Within rev-vdW-DF2, acetic acid adsorbed on bare TiN(111), ending in Ti (adsorbed as the whole molecule, 1.08 per square nanometre) (remark: the program warned about an electronic state; may include a change of the slab's magnetic state; at best metastable, as a reacted form is lower in r2SCAN+rVV10) is found to have a length of the shortest adsorbate-to-surface C-Ti bond of 2.15 Å.
cyclo[CCCHCHCH] adsorbed on Al-terminated γ-TiAl(110) was studied in rev-vdW-DF2, where its d(C_ads–Ti_surf), shortest equals 2.14 Å, its d(C_ads–Al_surf), shortest equals 2.28 Å, its maximum C-C bond length within the adsorbate equals 1.59 Å and its carbon–hydrogen bond length in the adsorbate equals 1.09 Å.
Within rev-vdW-DF2, cyclo[CH2CH2CH2CHCHCH] adsorbed on Si-terminated C49-TiSi2(021) (axes a < c < b) (remark: the surface itself rearranges) is found to have a d(C_ads–Ti_surf), shortest of 2.36 Å, a d(C_ads–Si_surf), shortest of 1.97 Å, a d(H_ads–Ti_surf), shortest of 2.11 Å and a maximum C-C bond length within the adsorbate of 1.55 Å.
MgCp2 adsorbed on bare rutile TiO2(110) (adsorbed as the whole molecule, 0.87 per square nanometre) was studied in r²SCAN+rVV10 (remark: partly dissociated, with a bond stretched by over 18%), where its length of the shortest adsorbate-to-surface C-Ti bond equals 2.53 Å, its length of the shortest adsorbate-to-surface Mg-O bond equals 1.96 Å, its largest change in d(Mg–C) from the free to the adsorbed molecule equals 1.463 Å and its largest change in C–C bond distance upon adsorption equals 0.027 Å.